Simulation summary

Hf on C's site in 3C-SiC (F-43m) was studied in r2SCAN, where its closest hafnium–carbon distance, charge state +1 equals 2.27 Å, its displacement of Hf from the lattice site in charge state +1 equals 1.15 Å, its closest hafnium–silicon distance, charge state 0 equals 2.32 Å and its displacement of Hf from the lattice site in charge state 0 equals 1.03 Å.